Computed values

With LAK on r2SCAN geometries, we obtain for a Zn atom (bonded to 4 O; 3.48 Å from the defect) at an O vacancy (charge 0; the missing O was bonded to 3 In and 1 Ga; nearest metals In at 2.0 Å, Ga at 2.0 Å, In at 2.2 Å, In at 2.5 Å and Zn at 3.5 Å) in low-density a-InGaZnO4 (ρ = 4.75 g/cm³) (remark: such values missed their lab check; a learned potential made the glass) a quadrupole coupling C_Q of ⁶⁷Zn of -16.6 MHz.